According to r²SCAN, an O atom (bonded to 2 In, 1 Ga and 1 Zn; to 2 In and 1 Ga without the defect; 3.56 Å from the defect) at interstitial H (charge -1; as a hydroxyl; nearest metals Ga at 2.4 Å, Zn at 2.6 Å, Ga at 2.6 Å, In at 2.7 Å and In at 2.9 Å) in a-InGaZnO4 obtained at a quenching rate of 3 K ps⁻¹ (remark: not checked against measurements; a learned potential made the glass; metals trap two of the electrons, and in HSE06 such forms are almost never as stable as charge +1; includes a lasting rearrangement of the glass; without the cell's charged background, about 0.2 eV higher per unit of positive charge; with the core hole its sign may differ) has a ΔE_B(O 1s, initial state) with respect to the pristine-film O average of 0.18 eV and an initial-state ΔBE(O 1s) vs. the same atom without the defect of -0.12 eV.

According to r²SCAN, an O atom (bonded to 2 Ga and 1 Zn; 2.65 Å from the defect) at interstitial H (charge -1; as a hydroxyl; nearest metals Zn at 2.4 Å, Zn at 2.4 Å, Zn at 2.5 Å, Ga at 2.8 Å and In at 3.0 Å) in a-InGaZnO (In:Ga:Zn = 1:1:2) (remark: not checked against measurements; a learned potential made the glass; it may ionize in a larger cell; metals trap two of the electrons, and in HSE06 such forms are almost never as stable as charge +1; without the cell's charged background, about 0.2 eV higher per unit of positive charge; with the core hole its sign may differ) has a ΔE_B(O 1s, initial state) with respect to the pristine-film O average of -0.32 eV and an initial-state ΔBE(O 1s) vs. the same atom without the defect of -0.08 eV.

According to r²SCAN, an O atom (bonded to 2 In, 1 Ga and 1 Zn; 2.27 Å from the defect) at interstitial H (charge +1; as a hydroxyl; nearest metals In at 2.3 Å, In at 2.5 Å, In at 2.6 Å, Ga at 2.6 Å and In at 3.2 Å) in amorphous In-Ga-Zn oxide (In:Ga:Zn = 5:1:3) (remark: not checked against measurements; a learned potential made the glass; without the cell's charged background, about 0.2 eV higher per unit of positive charge; with the core hole its sign may differ) has a ΔE_B(O 1s, initial state) with respect to the pristine-film O average of 0.15 eV and an initial-state ΔBE(O 1s) vs. the same atom without the defect of 0.13 eV.

According to r²SCAN, an O atom (bonded to 1 Ga and 3 Zn; 2.84 Å from the defect) at interstitial H (charge -1; as H on metal; nearest metals Ga at 1.6 Å, Ga at 2.3 Å, Zn at 2.6 Å, Zn at 3.1 Å and Zn at 3.3 Å) in a-InGaZnO (In:Ga:Zn = 1:3:6) (remark: not checked against measurements; a learned potential made the glass; usually not the lowest form at this charge; without the cell's charged background, about 0.2 eV higher per unit of positive charge; with the core hole its sign may differ) has a ΔE_B(O 1s, initial state) with respect to the pristine-film O average of -0.52 eV and an initial-state ΔBE(O 1s) vs. the same atom without the defect of -0.09 eV.